Simulation summary

* N at the Σ5 (310)[001] symmetric tilt grain boundary in fcc Cu, one solute atom per 0.81 nm²: DFT (r2SCAN) (remark: this method missed its lab check) minimum segregation energy over all sites, relative to an interstitial site in bulk Cu (negative if bound) -0.92 eV